Calculated properties

At the DFT-PBE level, Pd$_{3}$Ni$_{5}$Si$_{8}$ in Pm shows a lattice constant a of 7.914 Å, a lattice constant b of 3.410 Å, a lattice constant c of 7.943 Å, a density of 6.514 g/cm³, a mean distance to the nearest neighbour of 2.332 Å and a β of the conventional cell of 95.17 °.
According to DFT-PBE, ScIn2AlO6 in Cm (+1% uniaxial strain along [100]) has a lattice constant a of 13.24 Å, a lattice constant b of 3.266 Å, a lattice constant c of 6.226 Å, a density of 5.020 g/cm³, a mean distance to the nearest neighbour of 1.958 Å and a shortest distance from In to its first shell of neighbours of 2.013 Å.